Computed values

| formula | space group | functional | E_f [eV atom⁻¹] |
|---|---|---|---|
| AuGaSiO5 | Pnma | r2SCAN | -1.72 |
| triclinic Li2CrSi4O10 | P-1 | r2SCAN+U+rVV10 | -2.80 |
| monoclinic Al4GeC2 | C2/m | r2SCAN | -0.01 |
| tetragonal MnPdGa | I4mm | r2SCAN | -0.44 |
| orthorhombic Sr2YCoO5 | Pnma | r2SCAN+U | -2.71 |
| monoclinic ScOsO4 | P2/c | r2SCAN | -2.23 |
| trigonal GaSi5 | P-3m1 | r2SCAN | 0.02 |
| YAlSiO5 | P21/c | r2SCAN | -3.37 |
| cubic Pd8Be7 | Pm-3m | r2SCAN | -0.57 |
| orthorhombic CaRuSb2Te6 | Pmc21 | r2SCAN | -0.48 |
| trigonal TiTa2VCr5 | P-3m1 | r2SCAN | 0.00 |
| trigonal Ac2O2Se | P-3m1 | r2SCAN+rVV10 | -3.39 |